First-principles data

Formula  Symmetry  Theory  Bulk modulus B0 [GPa]  experiment
BrCl5CsIn2Y  P1  HISS  7  -
AgCuSc  I4mm  PBEsol  110  -
BeRu3Ti4  Im-3m  PET-OMAD-S (machine-learned potential)  182  -
BeO  F-43m  r2SCAN  221  BeO (P63mc): bulk modulus 220 GPa (room temperature or extrapolated to static limit)
Ge4MoTaTi6  C2/m  MACE-MPA-0 (machine-learned potential)  153  -
BiInNi  P6_3mc  PBEsol  72  -
H3MoW2  Cmcm  MACE-MPA-0 (machine-learned potential)  325  -
Cs2PtS2  Immm  PET-OMAD-S (machine-learned potential)  36  -